Q: What does r2SCAN+rVV10 give for polar orthorhombic (Pca21) ZrO2 with Ce on 12.5% of the cation sites (cell and ions relaxed to zero stress, single Zr28Ce4O64 SQS cell) (remark: not checked against measurements)?
A: The computed bandgap energy (counting any defect levels) is 2.30 eV.

Task: estimate the r2SCAN+rVV10 result for the reaction Si-H* + SiH3Me → Si-SiH2Me* + H2 (SiH3Me = methylsilane) on Si(100)-2×1:H, with a single H on every dimer atom (1.18 nm² surface unit cell) (remark: this method missed its lab check on barriers).
Answer: barrier height measured from the adsorbed state 2.36 eV and ETS − E(separated reactants) 2.12 eV

Task: estimate the optB86b-vdW result for R-stacked bilayer BN switching from Ab Bc to Ab Ca stacking by interlayer sliding (site order: bottom to top, uppercase = anion) (remark: not checked against measurements).
Answer: lattice constant set equal to that of the freestanding monolayer 2.510 Å, change in the electrostatic potential discontinuity, top-side minus bottom-side vacuum -278.9 mV, 2D switchable OOP polarization (half the absolute change in dipole moment per area) 1.235 pC/m, 2D elastic tensor component C11 of one layer 289.3 N/m and 2D elastic tensor component C12 of one layer 63.8 N/m

Task: estimate the r2SCAN result for a Ga atom (with a share of the trapped electrons; neighbours O at 1.87, 1.90 and 1.91 Å; nearest metal Ga at 2.49 Å; 4.19 Å from the defect) at interstitial H (charge -1; as a hydroxyl; nearest metals Zn at 2.3 Å, Ga at 2.4 Å, Ga at 2.4 Å, In at 2.8 Å and In at 3.2 Å) in a-InGaZnO (In:Ga:Zn = 1:3:2) (remark: not checked against measurements; a learned potential made the glass; metals trap two of the electrons, and in HSE06 such forms are almost never as stable as charge +1; includes a lasting rearrangement of the glass; without the cell's charged background, about 0.2 eV higher per unit of positive charge; with the core hole its sign may differ).
Answer: initial-state Ga 1s core-level shift (CLS) from the mean Ga binding energy in the defect-free film 0.13 eV and initial-state contribution to the Ga 1s binding energy shift, referenced to the same atom with no defect present 0.37 eV

Task: estimate the r2SCAN on an unrelaxed geometry taken from a crystal result for gaseous Cu(C7H11N2)2 (C7H11N2 has SMILES CC([NH-])=CC1=NCCC1) (from the crystal with space group P-1, 2 formula units per primitive cell).
Answer: energy of the S = 3/2 state relative to the S = 1/2 state 264 kJ/mol

Q: What does DD-r2SCAN give for the carbon-carbon pair (C(O)–C(O)) in monoclinic zirconium dioxide (ground-state structure at each charge state q) (remark: not checked against measurements)?
A: The P_min (q = 0), lowest principal value of the elastic dipole tensor Pij (P > 0 for expansion) is 2.2 eV, the intermediate principal elastic dipole component, charge 0 (sign convention: positive = expansive) is 8.9 eV and the largest eigenvalue of the defect force-dipole tensor at charge 0 (positive when the defect expands the lattice) is 21.2 eV.

Q: What does rev-vdW-DF2//r2SCAN+rVV10 give for the reaction Hf(OtBu)4 → Hf(OtBu)3* + OtBu* (Hf(OtBu)4 = tetrakis(tert-butoxo)hafnium) at a full inhibitor layer of acetylacetone (enol) (bound by Hacac → C5H7O2* + ½ H2; 2.7 per nm²) on clean (111) surface of copper (1.48 nm² surface unit cell) (remark: not checked against measurements; an unconfirmed saddle; the inhibitors move aside, over an unknown barrier)?
A: The ETS − E(separated reactants) is 1.41 eV, the barrier height measured from the adsorbed state is 1.93 eV and the change in transition-state energy due to the inhibitor (inhibited − uninhibited, most favorable site on each) is 1.76 eV.

Task: estimate the PBEsol (partly with r2SCAN force constants) + T-matrix and Boltzmann transport result for Y on Zn's site in wurtzite ZnO (P63mc) (charge +1, no free-carrier scattering, 1e20 defects/cm³, averaged over directions) (remark: the same calculation in r2SCAN missed its lab check on dopants that give free carriers; the defect's scattering is probably a little low).
Answer: relative decrease in lattice thermal conductivity κL at 300 K 33 % and added lattice thermal resistivity Δ(1/κL) at 300 K 10 m K/kW